Simulation summary

Ca11In9Pd4 [Cmmm] | r2SCAN meta-GGA | average volume of calcium atoms by Bader partitioning: 15.0 Å³ | average volume of palladium atoms by Bader partitioning: 28.8 Å³ | average volume of indium atoms by Bader partitioning: 37.6 Å³
O6OsSr2Tl [P1], 189Os Mössbauer spectrum | r2SCAN meta-GGA | ⟨δ⟩ relative to a ¹⁸⁹Ir Mössbauer source: -1.71 mm/s